Calculated properties

Q: What does DFT-LDA give for CoCdSb2S2 (Pm) (-3% biaxial strain in the (001) plane, other dimensions held)?
A: The near-Fermi-level density of states (DOS, window half-width ≈ 0.2 eV) is 0.251 states/eV per atom and the average in-plane normal stress (+ tensile, − compressive) is -6.896 GPa.